Computed values

compound; symmetry; system; theory; off-center displacement of Na [Å]
ZnInGaO4; R3m, rhombohedral; Na atom occupying a Zn lattice site, ordered model, charge -1; r2SCAN meta-GGA; 0.05